Simulation summary

compound; symmetry; system; method; remark; result
bare ZrN(100) following sulfur adsorption, 19.1 × 10¹⁴ cm⁻² S added; -; reaction H2S(g) → S(surface) + H2(g), 0.84 nm² cell; r2SCAN+rVV10; "not checked against measurements; a rebuilt layer, which a real surface needn't reach; the slab may be too thin"; mean energy change of the reaction on going from zero to this coverage -0.68 eV
ZrN/Zn₀.₆₇Mg₀.₃₃O/ZrN stack in short circuit ((0001)-oriented wurtzite film, N-terminated (111) electrodes); -; 8 cation planes thick, ordered alloy with zigzag chains of the rarer cation, rock-salt ZrN strained to fit the film, abrupt single-domain model; RPBE on r2SCAN+rVV10 geometries; "not checked against measurements; an electrode reconstructed; a band edge is near the Fermi level in r2SCAN+rVV10, so carriers may spill into the film"; normal component of the electric field within the film (negative if directed against the polarisation) -3.2 MV/cm
single Ni adatom on a free-standing 2H MoS₂ monolayer with 2% in-plane biaxial compression; -; -; dielectric-dependent range-separated hybrid r2SCAN; such values missed their lab check; "(0/+1) defect level above the top of the valence band 0.67 eV; (0/+1) defect level below the bottom of the conduction band 2.34 eV; vacuum-aligned ε(+1/0) -5.91 eV"
amorphous gallium zinc oxide with an atomic Ga:Zn ratio of 1:1; -; "O atom (bonded to 1 Ga and 2 Zn; 2.80 Å from the defect) at interstitial H (charge -1; as H on metal; nearest metals Ga at 1.6 Å, Zn at 2.2 Å, Ga at 2.5 Å, Zn at 2.9 Å and Zn at 3.0 Å)"; HSE06 on r2SCAN geometries; "such values missed their lab check; a learned potential made the glass; usually not the lowest form at this charge"; ¹⁷O quadrupolar coupling constant C_Q 5.33 MHz
bare amorphous InGaZnO4; -; "band of the rock of CH3 bonded to Al (the lower in wavenumber of 2 such; one mode per cell) at the reacting site after the step AlMe2* → AlMe* + Me* (earlier: AlMe3 monomer dissociates at its bond to Me), 1.2 nm² cell"; r2SCAN+rVV10; "one small patch, and a learned potential made the glass; the product may have lower forms"; fraction of the band's vibrational character from the assigned motion 69 %
HZO; Pc; La_Zr–Ti_Hf center, an ordered alloy, in its lowest form at each charge; DFT (r2SCAN); "the pair may not be bound; the supercell may bias an open shell's anisotropy; not checked against measurements"; "slope of defect formation energy vs. (001) biaxial tensile strain, charge state -3, Fermi level at VBM -257 meV/%; linear coefficient of E_f(ε) for uniaxial stress in the [100] direction, ε > 0 in tension, charge state -3, ε_F at the VBM -7 meV/%"
aqueous oxidation of the Si-H bond of Si(OSiH3)(SiH3)2-H (a cluster model of silicon's native oxide) by H2O2 with F⁻; -; 3 further explicit waters, etchant at 1 mol/L, its parts already together, multistep oxidation; ωB97M-V/C-PCM//B3LYP-D4; this method missed its lab check; "G(reactant complex) − G(separated reactants) at 25 °C 32.4 kJ mol⁻¹; first transition-state Gibbs energy referenced to infinitely separated reactants (silicon–oxygen bond formation and 2 hydrogen transfers, 25 °C) 53.4 kJ mol⁻¹; free energy ΔG of the reaction intermediate referenced to infinitely separated reactants (adduct, 25 °C) 39.0 kJ mol⁻¹; TS2 free energy relative to the sum of the isolated reactants (H-O forms as Si-H and O-O break with H transfer, T = 25 °C) 92.7 kJ mol⁻¹; G_rel of the product complex (25 °C, reference: infinitely separated reactants) -415.4 kJ mol⁻¹"
baddeleyite-type hafnia; -; La_Hf–Nb_Hf center, charge +1, spin 1/2, about C1 symmetry, nucleus: Hf with 7 O at 2.00 to 2.42 Å, 2.2 Å from the atom with the most spin; PBEsol on HSE06 geometries; the isotropic part lacks core polarization; "isotropic hyperfine coupling constant of ¹⁷⁷Hf -16.2 MHz; dipolar ¹⁷⁷Hf hyperfine coupling constant T (A∥ = a_iso + 2T) -0.94 MHz"